Simulation summary

Compound & Space group & System & Functional & Result \\
\hline
BaB2Se6 & Cmce & - & HSE06 & theoretical minimum vertical gap between the valence and conduction bands 2.63 eV \\
In5Pb2Te2 & P4/nmm & - & r²SCAN+rVV10 & average volume per atom 30.0 Å^3/atom \\
AuGaTeS & Pna21 & - & r2SCAN & formation energy from the elements -0.34 eV/atom \\
CsCuO(O2) & P2_1/c & (010) slab & r²SCAN+U & specific surface energy 0.18 J/m2 \\